| crystal | symmetry | case | method | remark | C_Q(¹⁷O) [MHz] |
|---|---|---|---|---|---|
| monoclinic hafnia | P21/c | Li(i)–Y(Hf) pair, charge +1, spin 1/2, about C1 symmetry, nucleus: O with 3 Hf at 2.03 to 2.18 Å, 2.75 Å from the atom with the most spin | PBEsol on HSE06 geometries | a lower, rearranged state exists; the sign means little, as η is near 1 | -1.32 |